Simulation summary

LAK on r2SCAN geometries run on glassy InGaZnO4, In atom (with a share of the trapped electrons; neighbours O at 2.10, 2.24 and 2.30 Å; nearest metal In at 2.99 Å; 3.11 Å from the defect) at interstitial H (charge -1; as a hydroxyl; nearest metals Zn at 2.4 Å, Ga at 2.4 Å, Zn at 2.7 Å, In at 3.1 Å and In at 3.3 Å) (remark: such values missed their lab check, which had only other elements; a learned potential made the glass; metals trap two of the electrons, and in HSE06 such forms are almost never as stable as charge +1; includes a lasting rearrangement of the glass) finished: nuclear quadrupole interaction constant C_Q(¹¹⁵In) = -278 MHz, ηQ = 0.45
r²SCAN run on amorphous In-Ga oxide (In:Ga = 3:1), In atom (bonded to 5 O and 1 H; to 5 O without the defect; 2.09 Å from the defect) at an O vacancy holding one H (charge +1; as H on metal; the missing O was bonded to 4 In; nearest metals In at 2.1 Å, In at 2.2 Å, In at 2.3 Å, In at 3.0 Å and Ga at 3.3 Å) (remark: such values missed their lab check, which had only other elements; a learned potential made the glass) finished: nuclear quadrupole interaction constant C_Q(¹¹⁵In) = 100 MHz, ηQ = 0.55